Q: What does DFT (r2SCAN) give for Si occupying Mo sites at the coincidence-lattice interface of tetragonal MoSi2(110) against N-terminated TiN(111) (Mo-site antisite 0.2 Å from the interface, one per 0.71 nm², 4:9 cell match, 0.1° rotation, TiN strain 0.9% and 0.6%) (remark: not checked against measurements; an idealized interface, with no sites tried inside the TiN; the antisite atom relaxes over 1 Å off that site)?
A: The segregation energy from a substitutional site in bulk MoSi2 (negative if bound) is -5.84 eV.

Task: estimate the DFT (PBEsol) result for Si substituting for Mo at the tetragonal MoSi2(110)/Ta-terminated WC-type TaN(0001) coincidence interface (1 antisite/0.71 nm², 4:9 surface-cell match, twist angle 0.1°, strain in TaN of 2.8% and 2.5%) (remark: not checked against measurements; an idealized interface, with no sites tried inside the TaN).
Answer: segregation energy from a substitutional site in bulk MoSi2 (negative if bound) (most stable site) -3.81 eV

Q: What does DFT (r2SCAN) give for MoSi2 (C11b), (114)[1-10] symmetric tilt GB, Si on Mo site (substituting on the most open Mo site, one antisite atom per 0.81 nm²) (remark: not checked against measurements)?
A: The segregation energy from a substitutional site in bulk MoSi2 (negative if bound) is -2.78 eV.

Task: estimate the DFT (r2SCAN) result for Cl substituting for Si at the coincidence interface of tetragonal MoSi2(110) with Si-terminated 3C-SiC(111) (substituting for Si 1.1 Å from the interface plane, one solute atom per 0.71 nm², matched at 4:9 surface cells, rotated by 0.1°, SiC strained by -2% and -2.3%) (remark: not checked against measurements; an idealized interface, with no sites tried inside the SiC).
Answer: segregation energy from a substitutional site in bulk MoSi2 (negative if bound) -3.24 eV

Q: What does DFT (r2SCAN) give for Mo substituting for Si at the coincidence interface of tetragonal MoSi2(110) with Ti(0001) (substituting for Si 0.6 Å from the interface plane, one antisite atom per 0.71 nm², matched at 4:9 surface cells, rotated by 0.1°, Ti strained by 2.8% and 2.5%) (remark: not checked against measurements; an idealized interface, with no sites tried inside the Ti; a lower, rearranged form isn't counted)?
A: The segregation energy from a substitutional site in bulk MoSi2 (negative if bound) is -1.92 eV.

Task: estimate the RPBE result for S substituting for Mo at the coincidence interface of tetragonal MoSi2(110) with β-Si3N4(0001) (interfacial solute density of one atom per 0.53 nm², 3:1 surface cells in coincidence at 29.9°, Si3N4 side strained by 3.1% and 2.8%) (remark: not checked against measurements; an idealized interface, with no sites tried inside the Si3N4).
Answer: segregation energy from a substitutional site in bulk MoSi2 (negative if bound) (most stable site) -4.59 eV

Q: What does DFT (r2SCAN) give for S substituting for Si at the coincidence interface of tetragonal MoSi2(110) with Ru(0001) (replacing silicon 3.4 Å away from the interface, one solute atom every 1.24 nm², ruthenium strained 1.6% and 1.3% to fit a 7:19 ratio of surface cells at 4.2° rotation) (remark: not checked against measurements; an idealized interface, with no sites tried inside the Ru)?
A: The segregation energy from a substitutional site in bulk MoSi2 (negative if bound) is -0.88 eV.

Q: What does DFT (r2SCAN) give for Mo substituting for Si at the coincidence interface of tetragonal MoSi2(110) with N-terminated wurtzite AlN(000-1) (substituting on the most open Si site, one antisite atom per 0.71 nm², matched at 4:9 surface cells, rotated by 0.1°, AlN strained by -2.8% and -3.1%) (remark: not checked against measurements; an idealized interface, with no sites tried inside the AlN)?
A: The segregation energy from a substitutional site in bulk MoSi2 (negative if bound) is -3.13 eV.

Q: What does RPBE+D4 give for S substituting for Mo at the coincidence interface of tetragonal MoSi2(110) with two sheets of graphene (solute density one per 0.71 nm², 4:13 coincidence cell, 13.9° rotation, graphene strained by 2.1% and 1.8%) (remark: not checked against measurements; an idealized interface, with no sites tried inside the graphene; the solute relaxes over 1 Å off that site)?
A: The segregation energy from a substitutional site in bulk MoSi2 (negative if bound) (most stable site) is -4.06 eV.